Simulation summary

With PBEsol ΔSCF on r²SCAN+rVV10 geometries, we obtain for an N atom (in C8H24N4Ta; bonded to 2 C and Ta; one of 3 alike) of reacted Ta(NMe2)5 (split into C8H24N4Ta (on Co and Si) and C2H6N (on Si)) on bare CoSi2(111), ending in a Si-Co-Si trilayer (coverage 0.91 per nm²) (remark: not checked against measurements; other products may be lower) a core-level N 1s binding-energy shift (relative to N bonded to 2 C and Ta in gaseous Ta(NMe2)5, a mean over 5 such atoms, after adding the adsorbate-free surface's work function) of 0.36 eV.
With PBEsol ΔSCF on r²SCAN+rVV10 geometries, we obtain for an N atom (in C2H8N, which has no bond to the surface; bonded to 2 H and 2 C; donating 2 H bonds to S) of reacted HNMe2 (turned into C2H8N (with H from the slab, with no bond to the surface)) on zinc-blende ZnS(110) with mixed molecular and dissociated H2S, one per top Zn, one third as SH and H (θ = 0.82 nm⁻²) (remark: not checked against measurements; the surface is metastable, as it has a lower form; other products may be lower) a ΔBE(N 1s) relative to N bonded to H and 2 C in gas-phase HNMe2 of 1.71 eV.
With PBEsol ΔSCF on r²SCAN+rVV10 geometries, we obtain for an N atom (in C2H6N; bonded to 2 C, and to Ti of the surface) of the adsorbed product of the step ZrCp(NMe2)3 → Zr(C5H5)(NMe2)2* + NMe2* on bare TiN (100) substrate (θ = 0.86 nm⁻²) (remark: not checked against measurements; the program warned about the relaxation's electronic state; the product may have lower forms; the hole is probably overscreened in this small cell) a core-level N 1s binding-energy shift (relative to N bonded to 2 C and Zr in gaseous ZrCp(NMe2)3, a mean over 3 such atoms, after adding the adsorbate-free surface's work function) of -2.05 eV.
With r²SCAN ΔSCF on HSE06 geometries, we obtain for an N atom (bonded to 2 Al at 1.84 to 1.96 Å and 2 Ga at 1.90 to 1.91 Å; 4.6 Å from the defect's centre; 1.3 Å into the Al0.25Ga0.75N from the interface at the N face (000-1) of Al0.25Ga0.75N) at an N vacancy (charge +2; spin moment 1 μB; 5.8 Å into the Al0.25Ga0.75N from the interface at the N face (000-1) of Al0.25Ga0.75N) in a stack of Si3N4 on polar Al0.25Ga0.75N surfaces (remark: atoms' shifts narrowly missed their lab check; one small model of the interface; the mean of any spin-split line) a N 1s XPS chemical shift relative to the average binding energy inside defect-free Al0.25Ga0.75N of 0.38 eV.
With HSE06 ΔSCF on r²SCAN+rVV10 geometries, we obtain for an N atom (in a molecule with no bond to the surface; bonded to C and W; one of 2 alike) of intact adsorbed W(NtBu)2(NMe2)2 on α-cristobalite SiO2(101) with 4.9 single silanols per nm² (coverage 0.61 per nm²) (remark: not checked against measurements) a core-level N 1s binding-energy shift (relative to N bonded to C and W in gaseous W(NtBu)2(NMe2)2) of 0.64 eV.
With HSE06 ΔSCF on r²SCAN+rVV10 geometries, we obtain for an N atom (in H3N2; bonded to 2 H and N, and to Ga of the surface; donating an H bond to N) of the adsorbed product of the step N2H4 → NHNH2* + H* (N2H4 dissociates at a bond to H) on bare GaN (10-10) substrate (θ = 1.01 nm⁻²) (remark: not checked against measurements; the product may have lower forms) a N 1s binding energy shift relative to N bonded to 2 H and N in gas-phase N2H4 of -0.30 eV.
With r²SCAN ΔSCF on r²SCAN+rVV10 geometries, we obtain for an N atom (bonded to 2 C and Hf; one of 4 alike) of intact adsorbed Hf(NMe2)4 on (10-10) surface of AlN with one OH group bound to each outermost aluminum atom and one hydrogen atom to each outermost nitrogen atom (θ = 1.08 nm⁻²) (remark: not checked against measurements; the surface is metastable, as it has a lower form; at best metastable, as a reacted form is lower) a N 1s binding energy shift relative to N bonded to 2 C and one Hf in gas-phase TDMAH of -1.06 eV, an initial-state contribution to the N 1s core-level shift relative to N bonded to 2 C and Hf in gas-phase Hf(NMe2)4 of -0.20 eV and a N 1s binding-energy shift due to final-state effects, relative to nitrogen bonded to 2 C and Hf in gaseous tetrakis(dimethylamido)hafnium of -0.86 eV.
Calculations on an N atom (in NH; bonded to H, and to 4 Ta of the surface) of the adsorbed product of the step NH2* → NH* + H* (earlier: NH2 is adsorbed alone) on bare Ta(110) (coverage 0.81 per nm²) with PBEsol ΔSCF on r²SCAN+rVV10 geometries (remark: not checked against measurements; the product may have lower forms) yield a N 1s BE shift from N with 3 bonded H neighbors in NH3 vapor (WF of the adsorbate-free surface added) of -3.11 eV.
Calculations on an N atom (bonded to 3 H, and to Hf of the surface; donating an H bond to F) of intact adsorbed NH3 on fluorinated monoclinic HfO2(-111), with 18.3 F per nm² (coverage 0.76 per nm²) with PBEsol ΔSCF on r²SCAN+rVV10 geometries (remark: not checked against measurements; the surface is metastable, as it has a lower form; a bond of the surface opens) yield a shift in N 1s core ionisation energy relative to nitrogen attached to 3 H in NH3 gas of 1.23 eV.
With r²SCAN ΔSCF on HSE06 geometries, we obtain for an N atom (bonded to 3 Ga at 1.94 to 1.95 Å and 1 Ge at 2.02 Å; bonded to the added Ge; 1.6 Å into the GaN from the interface at the Ga face (0001) of GaN) at a Ga dangling bond (backed by three N) with Ge in place of the Ga (charge 0; 0.6 Å into the GaN from the interface at the Ga face (0001) of GaN) in a stack of Al2SiO5/GaN(0001) interface (remark: atoms' shifts narrowly missed their lab check; one small model of the interface) a XPS binding-energy shift of N 1s from the same atom's defect-free value of -0.05 eV.
Calculations on an N atom (in BClH3N2; bonded to 2 H and N; donating an H bond to N) of the adsorbed product of the step N-BCl2* + N2H4 → N-BCl(NHNH2)* + HCl (earlier: BCl3 binds at N-H and loses Cl as HCl) on β-Si3N4(0001) with 6.0 NH2 and 6.0 NH per nm² (coverage 0.67 per nm²) with HSE06 ΔSCF on r²SCAN+rVV10 geometries (remark: not checked against measurements; the product may have lower forms) yield a N 1s binding energy shift relative to N bonded to 2 H and N in gas-phase N2H4 of -2.44 eV.
With PBEsol ΔSCF on r²SCAN+rVV10 geometries, we obtain for an N atom (in a molecule with no bond to the surface; bonded to 2 C and Hf; one of 3 alike) of intact adsorbed HfCp(NMe2)3 on bare MgO (100) substrate (θ = 0.71 nm⁻²) (remark: not checked against measurements) a N 1s CLS referenced to N bonded to 2 C and Hf in free CpHf(NMe2)3, average of 3 like atoms of 0.01 eV.
With RPBE ΔSCF on r²SCAN+rVV10 geometries, we obtain for an N atom (bonded to 2 C and Si, and to Cu of the surface) of intact adsorbed trimethyl(pyrrolidino)silane on adsorbate-free Cu (111) facet (θ = 0.67 nm⁻²) (remark: not checked against measurements) a core-level N 1s binding-energy shift (relative to N bonded to 2 C and Si in gaseous SiMe3(NC4H8), after adding the adsorbate-free surface's work function) of -0.07 eV.
Calculations on an N atom (bonded to 4 Ga at 1.92 to 1.97 Å; 3.2 Å from the defect's centre; 6.1 Å into the GaN from the interface at the N face (000-1) of GaN) at an N vacancy (charge -1; 6.2 Å into the GaN from the interface at the N face (000-1) of GaN) in a stack of coherently strained Al0.25Ga0.75N on GaN(0001) with HSE06 ΔSCF (remark: atoms' shifts narrowly missed their lab check; one small model of the interface; the alloy is an ordered stand-in) yield a XPS binding-energy shift of N 1s from the same atom's defect-free value of -0.62 eV.
Calculations on an N atom (bonded to 2 Si at 1.72 to 1.77 Å and 1 Ga at 1.97 Å; 0.0 Å from the defect's centre; 1.3 Å into the amorphous Si3N4 from the interface at the Ga face (0001) of GaN) at an N dangling bond (backed by two Si and one Ga) (charge -1; 1.3 Å into the amorphous Si3N4 from the interface at the Ga face (0001) of GaN) in a stack of Si3N4 on polar GaN surfaces with PBEsol ΔSCF on HSE06 geometries (remark: atoms' shifts narrowly missed their lab check; one small model of the interface) yield a XPS binding-energy shift of N 1s from the same atom's defect-free value of -1.90 eV, an initial-state part of the defect-induced N 1s BE shift (same atom, with vs. without the defect) of -1.70 eV and a final-state (screening) contribution to the N 1s binding energy shift relative to the same atom in the defect-free structure of -0.20 eV.
Calculations on an N atom (in C4H12N2Zr; bonded to 2 C and Zr; one of 2 alike) of the adsorbed product of the step O-H* + O-Zr(NMe2)3* → (O)2Zr(NMe2)2* + HNMe2 (earlier: Zr(NMe2)4 binds at O-H and loses NMe2 as HNMe2) on hydroxylated hexagonal La2O3(0001), with 10.0 OH per nm² (coverage 0.83 per nm²) with HSE06 ΔSCF on r²SCAN+rVV10 geometries (remark: not checked against measurements; one of several forms of this termination; the surface is metastable, as it has a lower form; the product may have lower forms; a little less sure, as it converged slowly) yield a N 1s BE shift vs. N bonded to 2 C and Zr in TDMAZ vapor of -1.93 eV.